Calculated properties

We ran r2SCAN+rVV10 on Ac4N2Se2S [No. 12] and found that its zz component of the S electric-field-gradient tensor in its principal axis system is -1.33 ×10²¹ V/m², its ηQ(S) is 0.55, its S quadrupolar coupling constant CQ (absolute value) is 2.23 MHz and its highest nuclear quadrupole resonance frequency of sulfur is 1.17 MHz.
We ran r²SCAN on CuInTiS3 [No. 11] and found that its zz component of the Cu electric-field-gradient tensor in its principal axis system is 1.88 ×10²¹ V/m², its ηQ(Cu) is 0.26, its Cu quadrupolar coupling constant CQ (absolute value) is 10.0 MHz, its highest nuclear quadrupole resonance frequency of copper is 5.06 MHz, its zz component of the In electric-field-gradient tensor in its principal axis system is 3.43 ×10²¹ V/m² and its ηQ(In) is 0.63.